First-principles data

[r2SCAN meta-GGA] amorphous In-Zn oxide (In:Zn = 2:1), O atom (bonded to 3 In at 2.07 to 2.16 Å), defect-free, quenched sample 8 (remark: such values missed their lab check; a learned potential made the glass): quadrupole coupling C_Q of ¹⁷O = 3.80 MHz, field-gradient asymmetry η = 0.49